First-principles data

According to LAK on r2SCAN geometries, an O atom (bonded to 4 In; 3.30 Å from the defect) at an O vacancy with one H 2.1 Å away (charge -1; as H on metal; the missing O was bonded to 3 In; the metals nearest to the vacant site are In at 1.7 Å, In at 1.8 Å, In at 2.2 Å, In at 3.6 Å and In at 3.9 Å) in amorphous In-Zn oxide (In:Zn = 5:1) (remark: such values missed their lab check; a learned potential made the glass; the structure isn't a minimum in HSE06; metals trap two of the electrons, and in HSE06 such forms are almost never as stable as charge +1) has a ¹⁷O quadrupole coupling constant (C_Q) of 2.76 MHz. At the optB88-vdW//rev-vdW-DF2 level, Al(CH3)2Cl* on Al/Sc-terminated Al3Sc(111) precovered with 4.3 N(CH3)2/nm² (slab cell with a surface area of 1.16 nm²) (remark: the same calculation in rev-vdW-DF2 missed its lab check on clean surfaces; the surface itself rearranges; the layer rearranges into a higher form than its reference, and a lower one may exist; an adsorbed state may be short-lived) shows an Ead (negative = bound) of -1.41 eV and an E_ads − E_ads(clean surface), positive if weaker of 0.07 eV. According to DFT (r2SCAN), Ge transport along the Σ11 (113)/[1-10] symmetric tilt grain boundary in face-centred cubic Rh (remark: this method missed its lab check) has a migration energy of the Ge–vacancy pair on Rh sites along [1-10] of 1.08 eV, a migration energy of the Ge–vacancy pair on Rh sites along [33-2] of 1.57 eV, a Ge interstitial(cy) migration barrier along [1-10] of 2.03 eV and a Ge interstitial(cy) migration barrier along [33-2] of 2.03 eV. At the DFT (PBEsol) level, HfO2 in the orthorhombic Pbcn structure with 6.25% Tm on the cation sublattice and 1.56% charge-compensating vacancies on the O sublattice (σ = 0, single SQS configuration, Hf30Tm2O63) (remark: not checked against measurements) shows a short lattice constant of the pseudocubic cell of 4.943 Å, a length of the middle pseudocubic axis of 5.206 Å and a longest edge of the pseudocubic cell of 5.680 Å. According to transition-state theory on PBEsol with r2SCAN+rVV10's prefactor, a single Sn adatom at a close-packed step of W(110) (remark: the same calculation in r2SCAN+rVV10 missed its lab check on barriers) has a k_terrace per path for hopping (T = 25 °C) of 31000 s⁻¹, a k_terrace per path for hopping (T = 100 °C) of 1.2e+06 s⁻¹, a k_terrace per path for hopping (T = 250 °C) of 7.3e+07 s⁻¹ and a k_terrace per path for hopping (T = 400 °C) of 7.3e+08 s⁻¹. According to DD-r2SCAN, a complex of substitutional Sb and substitutional Sb in diamond cubic Si (space group Fd-3m) (total spin moment of 0 μB in the +2 charge state and 1 μB in the +1 charge state) (remark: the pair isn't bound at some charges; depends on the cell's size; from an extrapolated curve; such barriers missed their lab check, and real ones can be far lower) has an Eb,p (classical, CC diagram, q = +1 before capture) of 2.40 eV. According to RPBE//r2SCAN+rVV10, the reaction HI(g) → I(surface) + 1/2 H2(g) on initially bare Au(100), after adsorbing 8.9 I per nm² (1.34 nm² cell) (remark: r2SCAN+rVV10 missed its lab check; a rebuilt layer, which a real surface needn't reach) has an average reaction energy from zero to this coverage of -0.30 eV. According to HSE06 ΔSCF, a Si atom (bonded to 2 O at 1.57 to 1.60 Å, 1 H at 1.64 Å and 1 N at 1.66 Å; 3.0 Å from the defect's centre; 1.4 Å into the amorphous SiO2 from the interface at the Si face (0001) of 4H-SiC) at an O vacancy (charge +1; spin moment 1 μB; 2.0 Å into the amorphous SiO2 from the interface at the Si face (0001) of 4H-SiC) in a stack of nitrided SiO2 on the (0001) and (000-1) faces of 4H-SiC (remark: atoms' shifts narrowly missed their lab check; one small model of the interface; the mean of any spin-split line; atoms move off their sites; the carrier is trapped on other atoms nearby; the frozen core made Si's shifts 12% too large in test molecules; includes this model's interface dipole) has a Si 2p binding energy shift with respect to the average in the interior of defect-free 4H-SiC of 2.55 eV. According to r2SCAN with HSE06 band edges, a Ba substitutional on Al in YAl3N4 (space group Cm) (atomically ordered alloy, substitution at the 2a Wyckoff site, 4 neighbouring N atoms, average site–N distance 1.96 Å) (remark: a further charge may be stable; this method missed its lab check) has a highest stable charge q of 0.00 e and a lowest stable net charge of -1 e. According to PBEsol on rescaled r2SCAN geometries, a self-supporting film (orientation (001), thickness 0.57 nm) of TaP (space group I41md) (asymmetric slab of 4 atomic layers, ordered O adlayer (9 atoms/nm²) on the Ta-terminated top surface) has a DOS at EF per conductor atom of 0.318 states/(eV atom). At the r2SCAN+rVV10 level, the reaction O-H* + Cr(acac)3 → O-Cr(acac)2* + Hacac (first ligand exchange) on low-cristobalite SiO2(101) with 4.9 single silanol groups per square nanometre (in-plane supercell area 1.63 nm²) (remark: this method missed its lab check on barriers; the path ends above the lowest product, and the step's own rise may be far lower; the saddle may be that of another motion) shows an overall activation energy, largest rise from any state to a later one, with desorption included of 1.66 eV. According to RPBE//r2SCAN+rVV10, the reaction Zr* + 4 F* + Si(CH3)3(OCH3)(g) → Zr vacancy + ZrF3(OCH3)(g) + SiF(CH3)3(g) at a top Zr atom (originally bonded to 6 F; already out on the surface, 6.4 Å from its lattice site) on fluorinated m-ZrO2(-111) with 18.0 F/nm² (reconstructed surface, 1.33 nm² cell) (remark: r2SCAN+rVV10 missed its lab check on which materials etch; the surface has many rebuilt forms, and lower ones may exist; the surface is metastable, as it has a lower form) has an energy of the overall reaction per atom removed of 0.70 eV. At the r2SCAN on r2SCAN+rVV10 geometries level, the reaction Ta-N + NH3 → Ta-NH2 + H-N of one molecule with one Ta-N bond in amorphous Ta3N5 network (single site chosen for a low-energy TS and product: bond length 2.2 Å, Ta under attack bound to 6 N, departing N bound to 3 Ta with angles of 94° and 172° to that bond) (remark: barely checked against measurements; a learned potential made the glass; other bonds change too; probably about 0.2 eV too low, to judge by coupled cluster on molecules; the search is unsure in glasses with a metal; next to no barrier is left with zero-point energy; the attacked bond doesn't fully break) shows a barrier to reaction from the molecule's energetically most favourable state beside the bond of 0.04 eV. At the r2SCAN+rVV10 level, the etch step (*N)3Si(NH2) + HF(g) + NH3(g) → (*N)2SiF(NH2) + *NH + NH3(g) (HF breaking the Si-N back bond, with NH3 as the proton's relay) on a-Si3N4 with 4.3 NH2/nm² and 4.3 NH/nm² (scission of the 1.79 Å bond at the Si with starting Si-N bonds of 1.73, 1.73, 1.79 and 1.79 Å, in-plane cell area 1.16 nm²) (remark: its edge-sharing tetrahedra may be unusually reactive; one patch of a glass that a learned potential made; one site of one small amorphous model; other bonds change too; the product has a lower form; the surface is metastable, as it has a lower form) shows a vibrational zero-point energy of the separated products relative to that of the separated reactants of 0.12 eV. At the DD-PBE0 on HSE06 geometries level, Be on Al's site next to Ti on Al's site in wurtzite AlN (space group P63mc) (charge +1, spin 1/2, about Cs symmetry, nucleus: Al with 4 N at 1.87 to 1.89 Å, 1.89 Å from the atom with the most spin) shows a ²⁷Al nuclear quadrupole coupling constant (NQCC) of 4.44 MHz and an integrated spin magnetization in the atom's Voronoi volume of -0.001 electrons. According to PBE0-D3(BJ)/SMD//B3LYP-D4 with no outer waters, the aqueous conversion of [Ge(C2O4)2(OH)(H2O)]⁻ (octahedral, singlet, ligand bound by 4 carboxyl O) to [Ge(C2O4)2(OH)]⁻ (trigonal bipyramidal, singlet, ligand bound by 4 carboxyl O) (balanced by liquid water; ligand, in any protonation state: oxalate) (remark: not checked against measurements) has a standard Gibbs free energy change at 25 °C of 5.6 kJ mol⁻¹. At the DD-RSH-CAM level, a P substitutional on Mg in MgZn7Se8 (space group F-43m) (alloy with an ordered atomic arrangement) shows a P–Se nearest-neighbour bond length for charge +3 of 2.23 Å, a P displacement from the ideal lattice site, charge state +3 of 0.00 Å, a P–Se nearest-neighbour bond length for charge +2 of 2.32 Å, a P displacement from the ideal lattice site, charge state +2 of 0.03 Å, a P–Se nearest-neighbour bond length for charge +1 of 2.37 Å and a P displacement from the ideal lattice site, charge state +1 of 0.13 Å. According to G0W0@ωB97X-D3(BJ)//ωB97X-D3(BJ), gaseous NHF2 (name: difluoroamine) (remark: not checked against measurements) has an EB of occupied level 7 (numbered from the HOMO, degenerate levels grouped) of 20.5 eV, an EB of occupied level 8 (numbered from the HOMO, degenerate levels grouped) of 27.5 eV, an EB of occupied level 9 (numbered from the HOMO, degenerate levels grouped) of 38.3 eV and an EB of occupied level 10 (numbered from the HOMO, degenerate levels grouped) of 40.6 eV. At the r2SCAN+rVV10 level, one N atom on free-standing graphene with a six-atom hole (one ring) whose 6 rim atoms each carry one H (remark: not checked against measurements; roughly relaxed, and needn't be a minimum or a saddle) shows an energy at the narrowest point of the widest pore, relative to the free atom of 0.73 eV. According to DFT (r2SCAN), Pt_Ru in a-Ru50Ti50 (averaged over sites) (remark: not checked against measurements; a learned potential made the glass; sites were chosen for an easy hop of the host's atom) has a binding energy to a neighboring Ru vacancy (positive = attractive) of 0.18 eV and an energy barrier for hopping into an adjacent Ru vacancy of 0.59 eV. According to PBEsol (partly with r2SCAN force constants) + T-matrix and Boltzmann transport, a Bi substitutional on As in ZB InAs (neutral charge state) (remark: the same calculation in r2SCAN missed its lab check; the host's gap nearly or wholly closes in this functional) has a threshold defect concentration (10% decrease in lattice thermal conductivity κ_lat, 300 K) of 6.1e+18 per cm³ and a threshold defect concentration (50% decrease in lattice thermal conductivity κ_lat, 300 K) of 1.7e+20 per cm³. At the HSE06 on r2SCAN geometries level, a single interstitial Rh atom in a-TiSi2O6 (charge q = +1, EF − E_VBM = Eg/2, mean of the per-cell minimum-energy sites) (remark: not checked against measurements; a learned potential made the glass; the glass settled further in some cells) shows a solution energy relative to an isolated Rh atom of -3.12 eV. According to ωB97X-D3(BJ), the gas-phase oxidative addition Ir(EtCp)(CO) + CH4 → IrH(EtCp)(CH3)(CO) has an entropy of activation at 298 K and 1 bar relative to the separated reactants on the triplet path of -126.8 J/(mol K) and a ΔZPVE from separated reactants to the transition state on the triplet PES of -9.7 kJ mol⁻¹. According to spin-polarized r2SCAN+rVV10 on geometries relaxed without spin, a ferroelectric orthorhombic (Pca2_1) ZrO2 (001) film sandwiched between short-circuited SrO-terminated SrVO3(001) electrodes (film thickness 8 cation planes, cubic perovskite SrVO3 matched to the film, single-domain model with abrupt interfaces, polarization counted from cubic fluorite) (remark: the same calculation in r2SCAN+rVV10 missed its lab check; the electrode is strained by up to 6.3%; sensitive to spin; includes any change in the interface's bonding) has a ΔφBn on switching P from pointing toward the electrode to pointing away from it of -0.65 eV. According to DFT (r2SCAN), P substituted for Si at the (211) twin boundary of C11b-type MoSi2 (Si-site substitution at the loosest site, GB area per solute 0.85 nm²) (remark: not checked against measurements) has a segregation energy relative to a substitutional site in bulk MoSi2 (negative = favorable segregation) of 0.02 eV. At the r2SCAN with HSE06 band edges level, a Pt substitutional on Zn in MgZnO2 (space group Pmc21) (alloy with an ordered atomic arrangement) (remark: spin-orbit coupling matters here, and is left out; less sure for a partly filled d or f shell; an unsure finite-size correction; the host's gap may be too narrow) shows a (+/2+) charge transition level above the VBM of 1.09 eV and a (+/2+) charge transition level below the CBM of 2.78 eV. According to PBEsol ΔSCF on HSE06 geometries, an In atom (bonded to 5 O at 2.05 to 2.34 Å and 1 F at 2.32 Å; bonded to the added F; 3.3 Å into the amorphous In3GaZn2O8 from the interface) at an O vacancy with added F (charge +1; 2.8 Å into the amorphous In3GaZn2O8 from the interface) in a stack of amorphous HfO2 film on amorphous In3GaZn2O8 (remark: atoms' shifts narrowly missed their lab check; one small model of the interface) has an In 3d chemical shift from the average binding energy in the bulk-like region of the amorphous In3GaZn2O8 in the absence of the defect of 0.42 eV, an initial-state component of the In 3d binding-energy shift, referenced to the average peak position inside the pristine a-In3GaZn2O8 of 0.35 eV and a core-hole relaxation contribution to the In 3d chemical shift vs. the defect-free a-In3GaZn2O8 interior average of 0.07 eV. According to r2SCAN+rVV10//rev-vdW-DF2, the reaction Ru(dmbd)(CO)3* → Ru(dmbd)(CO)2* + CO* on Ru(10-15) (dmbd: 2,3-dimethylbutadiene) (remark: this method puts whole depositions too far uphill; a bond is so stretched that an adsorbate may be little more than its pieces) has a reaction energy E_rxn, non-interacting separate adsorbates of -1.21 eV. At the PBEsol with a finer k-mesh on r2SCAN+rVV10 geometries level, a shorted capacitor of polar (Pca21) Hf0.5Zr0.5O2 (001) between Ta-ended TaN(111) electrodes (8 cation planes thick, ordered alloy, rock-salt TaN strained to fit the film, abrupt single-domain model, polarization counted from cubic fluorite, with 1/2 N added for each outermost cation at its top interface, at the top electrode) (remark: the same calculation in r2SCAN+rVV10 missed its lab check; an electrode reconstructed; includes any change in the interface's bonding) shows a ΔφBn on switching P from pointing toward the electrode to pointing away from it of 0.11 eV. According to r2SCAN+rVV10, the reaction W-O + H2O → W-OH + H-O of one molecule with one W-O bond in amorphous WO3 network (local geometry of one site selected for a low transition state: W–O 2.06 Å, W–O–W 105°, 6 O nearest neighbours at the attacked W, 2 W at the leaving O) (remark: this method missed its lab check on reaction energies; a learned potential made the glass; other bonds change too; its cells are open ones, with large voids; the search is unsure in glasses with a metal; the molecule falls apart with no barrier; includes a lasting rearrangement of the glass) has a change in Gibbs free energy on reaction at 1 bar per gaseous species and 25 °C of -0.32 eV, a change in Gibbs free energy on reaction at 1 bar per gaseous species and 400 °C of 0.31 eV and a change in Gibbs free energy on reaction at 1 bar per gaseous species and 900 °C of 1.11 eV. At the PBEsol on HSE06 geometries level, a complex of a P substitutional on Si and an Al substitutional on Si in sinoite (Si2N2O) (charge -1, spin 1/2, about C1 symmetry, nucleus: O with 2 Si at 1.61 to 1.62 Å, 3.88 Å from the atom with the most spin) (remark: this charge is never the stable one) shows an isotropic ¹⁷O hyperfine constant A_iso of -10.3 MHz, a ¹⁷O dipolar hyperfine coupling T (A∥ = a_iso + 2T) of -0.76 MHz, a ¹⁷O quadrupole coupling constant of -4.93 MHz and an integrated spin magnetization in the atom's Voronoi volume of 0.009 electrons. According to harmonic transition-state theory on optB88-vdW//rev-vdW-DF2, surface reaction SiH3N(CH3)2* → N(CH3)2* + SiH3* over Si-terminated C54-phase TiSi2(111) pre-covered by 5.9 I atoms per square nanometre (slab cell with a surface area of 1.36 nm²) (remark: the same calculation in rev-vdW-DF2 missed its lab check on clean surfaces' barriers; an adsorbed state may be short-lived; the layer has a lower arrangement that the search missed; the surface itself rearranges; may be too fast, as any rise to the separated fragments isn't counted) has a decadic logarithm of the forward rate coefficient in s⁻¹ at 200 °C of 1.3, a decadic logarithm of the forward rate coefficient in s⁻¹ at 300 °C of 2.7 and a decadic logarithm of the forward rate coefficient in s⁻¹ at 400 °C of 3.7.